Calculated properties

compound  symmetry  method  remark  energy of mixing from Ag3NbS2Se2 and Ag3NbS2Te2 in the Cmm2 structure [meV/atom]
Ag₃NbS₂TeSe  Cm, monoclinic  M06-SX  doubtful: it includes the strain energy of another functional's geometry  -4.316